Simulation summary

At the DFT-r2SCAN level, a Si_As center in rhombohedral BaCu₄As₂ (space group R-3m) (1/8 substitution) shows a substitution energy of 0.64 eV.

According to TASK, orthorhombic K₂PdTe₂ (space group Immm) has a theoretical band gap E_g of 1.03 eV.

At the r2SCAN+rVV10 level, a freestanding sheet of monoclinic CoFCl (space group P2₁/m) (2L) shows a VBM depth below vacuum of 6.59 eV.

According to DFT-HSE06, the (100) surface of Rh3BSn (space group P4/mbm) (11.4 Å film) (remark: doubtful: it includes the strain energy of another functional's geometry) has a surface formation energy of 1.76 J/m^2.

At the DFT-r2SCAN level, a neutral P-on-Se antisite (site 1 of 2) in Sc4PSe2S (space group P2/m) (32-atom cell, from the pure elements) shows an E_form of 0.17 eV.

At the PET-OMAD-S (machine-learned potential) level, a Ru_Mg center in AlB2-type magnesium diboride (1/18 substitution) shows a substitution energy of -0.74 eV.

According to DFT-r2SCAN, MgAgAs-type ErPtSb(110) surface (4.6-Å-thick slab) has a surface formation energy of 1.16 J/m^2.

At the DFT-PBEsol level, a neutral V_Al center (site 2 of 2) in rhombohedral InGaAl₂P₄ (space group R3m) (32-atom simulation cell) shows a largest atomic spin magnetic moment of 0.192 μ_B.

According to PET-MAD-S 1.6 (machine-learned potential), La6AlTe2 (space group P-62m) (remark: without LO-TO splitting) has a maximum zone-center phonon frequency (no LO-TO splitting) of 258 cm⁻¹.

At the DFT-PBEsol level, orthorhombic RbNaCuAs (space group Ama2) shows an isotropic aggregate V_S of 1.178 km s⁻¹ and a Debye temperature (elastic) of 133.9 K.

According to DFT-HSE06, a neutral Br vacancy in Zn2PBr (space group I-42d) (32-atom cell) has a theoretical maximum bandgap in the neighbourhood of the Fermi energy of 1.694 eV and a theoretical occupied-unoccupied gap of 0.000 eV.

According to MS0, a Ge_Si center in rhombohedral RbAu₃Si (space group R3) (1/7 substitution) has a theoretical occupied-unoccupied gap of 0.154 eV.

According to LAK, monoclinic Sr₂SbAsO₆ (space group C2/m) (remark: doubtful) has a hole eff. mass (directional harmonic avg.) of 0.766 m_e.

According to DFT-r2SCAN, a Se_Te center (site 2 of 8) in rhombohedral MgCd₇Te₈ (space group R3m) (1/24 substitution) has a lattice parameter along the a axis of 4.618 Å, a unit-cell parameter c of 90.40 Å, an average nearest-neighbor distance at the 4-coordinate dopant site of 2.692 Å and a relative change in volume per atom of -0.803 %.

At the DFT-HSE06 level, a film, in (110) orientation, of Cr₃Pd₂ (ca. 8 Å thick, outermost chromium exchanged for vanadium) shows a theoretical band gap E_g of 0.00 eV.

At the r2SCAN+D3(BJ) level, a freestanding sheet of monoclinic VSn₃S₃Se₅ (space group Pm) (1L nanosheet) shows a vacuum work function of 5.86 eV.

According to MACE-MPA-0 (machine-learned potential), a neutral V_Pd center (site 5 of 5) in tetragonal CoPd₁₂In₃ (space group P4/mmm) (32-atom simulation cell, with respect to the elemental phases) has an E_form of 1.03 eV.

At the DFT (LDA) level, a neutral Oᵢ center in tetragonal Ba₅Au₂O₈ (space group I4/mmm) (30-atom simulation cell) (remark: doubtful: the moment doesn't fit the electron count, so bands are partly filled on this k-mesh) shows a total magnetization of the cell of 1.469 μ_B and a largest atomic spin magnetic moment of 0.490 μ_B.

According to GAM, monoclinic SnGe₄Si(010) surface (space group Cm) (H-passivated thin film, t = 4.1 Å) (remark: doubtful: it includes the strain energy of another functional's geometry) has a γ (relative to bulk and molecular H₂) of 0.246 J/m^2.

At the mBJ level, monoclinic LaYBiSc₃O₉ (space group Cm) (remark: doubtful) shows an effective mass of electrons of 2.44 m_e.

According to SOGGA, a Zr_Hf center (4-fold site) in trigonal Hf₆PdAs₂ (space group P31m) (1/18 substitution) has a N(E) within ~0.4 eV of E_F of 0.607 states/eV per atom.

At the DFT-HSE06 level, trigonal Y₂Cu₂GeSn(11-20) surface (space group P3m1) (6.5-Å-thick slab) shows a N(E) within ~0.2 eV of E_F of 0.329 states/eV per atom.

At the DFT-PBEsol level, tetragonal MgTl₂SiSe₄(100) surface (space group I-42m) (7.9-Å-thick slab) shows a VBM depth below vacuum of 5.78 eV.

At the r2SCAN+SOC level, a Si_N center (6-fold site) in orthorhombic LaTaN₂O (space group Fmm2) (1/16 substitution) (remark: doubtful: it includes the strain energy of another functional's geometry) shows a substitution energy of 6.49 eV.